First-principles data

Task: estimate the r2SCAN+rVV10 result for Y2MnCo (R3m).
Answer: density of states at the Fermi level 0.48 per eV per atom

Q: What does r2SCAN+rVV10 give for BiNi2Te3 (C2/m)?
A: The plasma energy is 3.39 eV, the √⟨v_F²⟩ is 5.33 ×10⁵ m/s, the ρλ is 25.4 ×10⁻¹⁶ Ω m², the lowest free-carrier plasma energy is 2.43 eV, the largest principal plasma frequency is 4.07 eV and the resistivity scaling figure of merit ρλ for the best axis is 18.3 ×10⁻¹⁶ Ω m².

Q: What does r2SCAN give for Ag4Zn8Ge (Pmm2)?
A: The plasma energy is 6.51 eV, the √⟨v_F²⟩ is 9.67 ×10⁵ m/s, the ρλ is 12.0 ×10⁻¹⁶ Ω m², the lowest free-carrier plasma energy is 5.27 eV, the largest principal plasma frequency is 7.16 eV and the resistivity scaling figure of merit ρλ for the best axis is 10.3 ×10⁻¹⁶ Ω m².

Task: estimate the r2SCAN result for Y2BiO5 (P21/c).
Answer: yttrium 4d density of states at the Fermi energy per eV per yttrium atom 0.005, bismuth 6s density of states at the Fermi energy per eV per bismuth atom 0.098, bismuth 6p density of states at the Fermi energy per eV per bismuth atom 0.027 and oxygen 2p density of states at the Fermi energy per eV per oxygen atom 0.070